Crystal; Symmetry; Functional; Result
NbGa3; I4/mmm; DFT-r2SCAN; N(E) within ~0.2 eV of E_F 0.132 states/eV per atom
AlBAs2; R3m, rhombohedral; GLLB-SC; direction-averaged hole mass m_h (harmonic mean) 0.238 m0